Calculated properties

Calculations on Hf migration in bulk Ru with DFT (PBEsol) (remark: the same calculation in r2SCAN missed its lab check) yield a substitutional Hf energy relative to the most stable Hf site there of 0.00 eV and an energy of the Hf_Ru–v_Ru pair above the most favourable Hf configuration there of 2.69 eV.